First-principles data

| formula | symmetry | case | method | remark | result |
|---|---|---|---|---|---|
| monoclinic HfO2 | P21/c | La on Hf's site next to a vacancy of O, charge -2, spin 1/2, on the O site with 3 Hf at a mean 2.08 Å, about C1 symmetry, nucleus: La with 7 O at 2.25 to 3.15 Å, part of the defect, 3.49 Å from the atom with the most spin | DFT-HSE06 | - | net spin on the atom (in its Voronoi cell) 0.026 electrons; net p spin on the atom (in its PAW sphere) 0.001 electrons; net d spin on the atom (in its PAW sphere) 0.006 electrons; net f spin on the atom (in its PAW sphere) 0.002 electrons |
| alpha-Al2O3 | - | pair made of a Si atom occupying an Al lattice site and an Al vacancy, charge +1, spin 3/2, about C3 symmetry, nucleus: Si with 6 O at 1.77 to 1.87 Å, part of the defect, 3.8 Å from the atom with the most spin | DFT-HSE06 | the ground state is unsure | net spin on the atom (in its Voronoi cell) 0.000 electrons |
| 4H-SiC | P63mc | interstitial Ta, 4H polytype, charge 0, spin 1/2, about C3v symmetry, nucleus: Si with 4 C at 1.86 to 2.00 Å and 1 Ta at 2.47 Å, 2.47 Å from the atom with the most spin, mean of 3 alike | DD-PBE0 on HSE06 geometries | - | net spin on the atom (in its Voronoi cell) 0.047 electrons |
| Si-I | - | substitutional Tc impurity, charge 0, spin 1/2, about D2d symmetry, nucleus: Tc with 4 Si at 2.37 Å, part of the defect and with the most spin | DFT-HSE06 | - | net spin on the atom (in its Voronoi cell) 0.979 electrons; net s spin on the atom (in its PAW sphere) 0.007 electrons; net p spin on the atom (in its PAW sphere) -0.004 electrons; net d spin on the atom (in its PAW sphere) 0.806 electrons |